First-principles data

silanol-terminated SiO₂ (α-cristobalite, (101) face) with 4.9 single ≡Si–OH sites per nm², O atom (in C3H9O3Si; bonded to 2 O) of the adsorbed product of the step O-SiMe3* + O3 → O-SiMe2(CH2-OOOH)* (earlier: SiMe3(NMe2) binds at O-H and loses NMe2 as HNMe2), coverage 0.61 per nm² / PBEsol ΔSCF on r²SCAN+rVV10 geometries (remark: its lab check passed, but had no case like this; the product may have lower forms; less sure, as electrons probably drifted into a level that the hole pulls down) / O 1s BE (vs. E_vac of the adsorbate-free surface, one-point calibration to experiment): 540.51 eV / XPS chemical shift of O 1s from the substrate component: 2.56 eV
hydroxyl-terminated α-Al₂O₃(0001) at a bridging OH coverage of 15.3 nm⁻², O atom (in C10H14IrO4; bonded to C; accepting 2 H bonds from O) of the adsorbed product of the step O-H* + Ir(acac)3 → O-Ir(acac)2* + Hacac, coverage 0.73 per nm² / r²SCAN ΔSCF on r²SCAN+rVV10 geometries (remark: its lab check passed, but had no case like this; the product may have lower forms) / O 1s BE (vs. E_vac of the adsorbate-free surface, one-point calibration to experiment): 534.84 eV / XPS chemical shift of O 1s from the substrate component: 0.60 eV / O 1s BE shift from the substrate line (initial-state part only): 0.82 eV / relaxation contribution to the O 1s chemical shift with respect to the substrate peak: -0.22 eV